Simulation summary

formula; symmetry; method; remark; result; experiment
Sr3Zn2Ga4; C2/m; DFT-r2SCAN; -; "mean Bader charge (Sr) 1.38 e; mean Bader charge (Zn) -0.49 e; mean Bader charge (Ga) -0.79 e"; -
SrMg₂GaGe; I4mm; DFT-r2SCAN; -; "unscreened plasma energy of free electrons 4.10 eV; least unscreened plasma energy over polarisations 3.00 eV; lowest plasmon 12.48 eV; plasmonic quality −ε1/ε2 at 633 nm 0.08; sunlight absorbed by an opaque piece 48 %; daylight through a 10 nm film 27 %"; -
KNpO₂(CO₃); P6₃/mmc; DFT-r2SCAN; -; net magnetic moment 0.00 μB per atom; -
V₂WOs; Fm3̄m; DFT-r2SCAN; -; volume 13.9 Å³ per atom; -
double perovskite LiLa₂SbO₆; -; r2SCAN shifted to the HSE06 gap; -; "refractive index at 589 nm (at 24° from c) 1.99; refractive index at 589 nm (along b) 2.01; refractive index at 589 nm (at 11° from a) 2.02"; -
Y₂Ni₄Ga₃Si; P4̄m2; DFT-r2SCAN; metallic, and in good metals electrons carry most of the heat; "bulk over shear modulus 2.79; longitudinal sound speed 5.23 km/s; transverse sound speed 2.57 km/s; mean sound speed 2.89 km/s; Debye temperature 344 K; minimum lattice thermal conductivity 0.92 W/(m K)"; -
Na5TlSe4; P21/m; r2SCAN+rVV10; -; "nearest neighbours (Tl–Se) 2.67 Å; nearest neighbours (Na–Se) 2.81 Å"; -
AuSO₄ (gold(II) sulfate); P1̄; r2SCAN + spin-orbit coupling; -; r2SCAN gap with the coupling 0.41 eV; -
LaPdAl₄Ge₂; R3̄m; DFT-r2SCAN; -; "interband ε2 (0.5 eV) 23; interband ε2 (0.75 eV) 28; interband ε2 (1 eV) 17; interband ε2 (1.25 eV) 16; interband ε2 (1.5 eV) 13; interband ε2 (2 eV) 26"; -
MnPt₇; Fm3̄m; DFT-r2SCAN; -; sizes of spin moments (with spin-orbit coupling, Mn) 4.18 μB; -
SnCl₄·5H₂O; C2/c; r2SCAN+rVV10; -; "energy above hull 0.0 meV/atom; cohesive energy 3.46 eV/atom; density 2.38 g/cm³; formation energy with spin-orbit coupling -1.145 eV/atom"; density = 2.2 g/cm³ (monoclinic)
TiTaMn₄; F4̄3m; DFT-r2SCAN; -; "absorption of a small sphere in water (400 to 700 nm) 10 μm²/μm³; absorption of a small sphere in water (700 to 1350 nm) 3.6 μm²/μm³"; -
Ca2Rh3AlSi4; P-4m2; DFT-r2SCAN; -; "colour CIELAB (L*) 78; colour CIELAB (a*) 7; colour CIELAB (b*) 13; colour CIELAB (C*) 15"; -
C₉H₅N; P1̄; r2SCAN+rVV10; -; "electron mass (at 10° from [10−1]) 1.5 m_e; electron mass (at 31° from the normal to the bc plane) 3.3 m_e; electron mass (at 11° from b) 6.7 m_e"; -
Hf₂Pd₄ZnAl; P3̄m1; DFT-r2SCAN; -; formation energy -0.75 eV per atom; -
SrCaTi₂N₄; P4mm; DFT-r2SCAN; -; formation energy -1.61 eV per atom; -
ScCo₂In; Pmma; r2SCAN + spin-orbit coupling; -; "magnetic anisotropy constant 0.59 MJ/m³; magnetic anisotropy energy 0.12 meV per magnetic atom"; -
Hf4RuRh3; I4/mmm; DFT-r2SCAN; -; "quadrupole coupling size (Ru) 0.983 MHz; highest NQR line (Ru) 0.295 MHz"; -
K2Au2ThSe4; C2/m; r2SCAN+rVV10; -; "mean Bader basin volume (K) 21.0 Å³; mean Bader basin volume (Au) 23.3 Å³; mean Bader basin volume (Th) 21.1 Å³; mean Bader basin volume (Se) 32.6 Å³"; -
RbCdPuTe₃; Cmcm; r2SCAN+rVV10; -; magnetisation 0.27 T; -
K₃CoRh₂Se₆; C2/m; DFT-HSE06; -; "calculated least direct gap 1.96 eV; calculated band gap with spin-orbit coupling 1.71 eV"; -
BaCl₂F₈; I4̄; DFT-HSE06; -; calculated band gap 5.49 eV; -
Sc₂Pd₂In; P4/mbm; DFT-r2SCAN; -; "permittivity at 633 nm (ε1) -3.6; permittivity at 633 nm (ε2) 15"; -
Tl₃Sm₂HoTe₆; C2/m; r2SCAN+rVV10; -; volume 34.6 Å³ per atom; -